Simulation summary

## Ba2 Ca1 Nb1 O9 Sr1 Ta1 [P3m1]
N12 results
remark: doubtful
hole conductivity effective mass (directional harmonic mean): 2.109 m_0

## In2 S1 Sb2 Se1 Te4 [Cm]
r2SCAN+D4 results
remark: doubtful
hole conductivity effective mass (directional harmonic mean): 0.582 m_0

## Hf1 O8 Si1 Sn2 [C2/m]
mTASK results
hole conductivity effective mass (directional harmonic mean): 1.683 m_0

## Lu3ScN2O3 [Cm]
r²SCAN results
hole conductivity effective mass (directional harmonic mean): 2.698 m_0
maximum zone-centre vibrational frequency of the computational cell: 728.0 cm⁻¹
mixing energy relative to Lu₄N₂O₃ and Sc₄N₂O₃ in the C2/m structure: 3.873 meV atom⁻¹

## Ag2B2Te2SSe [C2]
GGA-PBEsol results
hole conductivity effective mass (directional harmonic mean): 0.360 m_0
maximum zone-centre vibrational frequency of the computational cell: 631.9 cm⁻¹

## Hg1 Se6 Zn5 [P3m1]
TASK results
hole conductivity effective mass (directional harmonic mean): 0.475 m_0

## Ga2 Nb1 O8 Ta1 [P2]
AM05 results
remark: doubtful
hole conductivity effective mass (directional harmonic mean): 2.078 m_0

## Ag2 Ca1 S4 Si1 [I222]
GGA-PBEsol results
hole conductivity effective mass (directional harmonic mean): 0.349 m_0
VRH shear modulus G: 14.21 GPa
Hill-averaged Young's modulus: 39.17 GPa
maximum zone-centre vibrational frequency of the computational cell: 504.3 cm⁻¹
Hill-averaged Poisson ratio: 0.378
longitudinal sound velocity vl (polycrystalline): 4.159 km s⁻¹

## Ge5 N8 Si1 [F4̄3m]
GGA-PBEsol results
hole conductivity effective mass (directional harmonic mean): 0.689 m_0
VRH shear modulus G: 180.4 GPa
Hill-averaged Young's modulus: 435.5 GPa
elastic stiffness c11: 408.9 GPa
elastic stiffness c12: 166.8 GPa

## Li1 Na1 Nb2 S4 [P3̄m1]
LDA (VWN) results
hole conductivity effective mass (directional harmonic mean): 0.605 m_0

## Ag1 Bi1 Rb2 [Cmcm]
DFT-LDA results
hole conductivity effective mass (directional harmonic mean): 1.717 m_0
VRH shear modulus G: 7.85 GPa
Hill-averaged Young's modulus: 20.92 GPa
Hill-averaged Poisson ratio: 0.333
longitudinal sound velocity vl (polycrystalline): 2.350 km s⁻¹

## Al2AsSb [I-42d]
mTASK results
hole conductivity effective mass (directional harmonic mean): 0.335 m_0

## Cd1 Sb4 Si2 Zn1 [I4̄]
GGA-PBEsol results
hole conductivity effective mass (directional harmonic mean): 0.070 m_0
VRH shear modulus G: 27.70 GPa
Hill-averaged Young's modulus: 70.90 GPa
elastic stiffness c11: 79.88 GPa
elastic stiffness c12: 40.17 GPa
elastic stiffness c13: 41.69 GPa

## Ag4 O4 Pb1 Sr1 [C2]
OFR2 results
hole conductivity effective mass (directional harmonic mean): 1.342 m_0

## Pb3CdSnTe5 [R3m]
optB86b-vdW results
remark: doubtful: the gap is so narrow that the bands may be inverted
hole conductivity effective mass (directional harmonic mean): 0.176 m_0

## Ca1 N1 O2 Ta1 [I4/mcm]
r2SCAN+D3(BJ) results
hole conductivity effective mass (directional harmonic mean): 0.396 m_0

## Al2 As1 B1 P2 [I4̄m2]
r2SCAN+D3(BJ) results
hole conductivity effective mass (directional harmonic mean): 0.302 m_0

## Mg1 N4 Sn1 Y2 [I4̄2m]
r²SCAN results
hole conductivity effective mass (directional harmonic mean): 1.783 m_0

## Cd3 Hg1 S2 Se2 [Pmm2]
GGA-PBEsol results
remark: doubtful: the gap is so narrow that the bands may be inverted
hole conductivity effective mass (directional harmonic mean): 0.118 m_0

## Au1 Ca2 N1 [R3̄m]
r²SCAN results
remark: doubtful
hole conductivity effective mass (directional harmonic mean): 2.394 m_0

## H6 Ir1 Na1 Pb1 [F4̄3m]
GGA-PBEsol results
remark: doubtful
hole conductivity effective mass (directional harmonic mean): 2.223 m_0

## Pb3 S1 Te3 Zn1 [Amm2]
MS1 results
remark: doubtful
hole conductivity effective mass (directional harmonic mean): 0.469 m_0

## CdYAsSe [R3m]
LMBJ results
hole conductivity effective mass (directional harmonic mean): 1.721 m_0

## Ba2PdH4 [I4/mmm]
GGA-PBEsol results
remark: doubtful
hole conductivity effective mass (directional harmonic mean): 2.653 m_0